Crystal  Case  Theory  Remark  Lowest-energy removal cost among the sites examined, any ligands taken off the surface [eV]
initially bare Si0.5Ge0.5(100), with buckled dimers (p(2×2)), after adsorbing 0.8 HF per nm²  removal of one surface atom as SiF(g), 1.23 nm² cell  r2SCAN+rVV10  not checked against measurements; an upper bound; one random arrangement of the alloy  5.60